Simulation summary

[ωB97M-V//ωB97X-D3(BJ)] gaseous i-C3F7CN, name: heptafluoroisobutyronitrile: C(2p) component of the excess-electron orbital of the anion at a strongly stretched geometry = 46 %, F(2p) component of the excess-electron orbital of the anion at a strongly stretched geometry = 32 %, N(2p) component of the excess-electron orbital of the anion at a strongly stretched geometry = 16 %, root-mean-square radius of the extra electron's orbital in the much stretched anion = 1.7 Å